Simulation summary

1. bare W(110), surface W atom (bonded to H and 10 W; level with the adsorbate-free surface's top heavy atom; one of 2 alike) beside reacted PH3 (split into HP (on W) and 2 × H (on W)), coverage 0.88 per nm²: r²SCAN on r²SCAN+rVV10 geometries (remark: other products may be lower) Bader atomic charge q(W) in the electronic ground state 0.13 e, final-state partial charge on W from Bader analysis, including the charge of the core hole -0.46 e